Simulation summary

crystal	space group	functional	mean long-wavelength refractive index	double refraction (ne − no)
ScGe2NbO8	I-4m2	DFT-PBEsol	2.253	0.131